DFT results

HSE06 gives Mg incorporated on the Al sublattice in InAlP2 [P-4m2] a distance from the Mg atom to its nearest neighbour, P (charge 0) of 2.49 Å and a displacement of the Mg atom from the lattice site (charge 0) of 0.02 Å.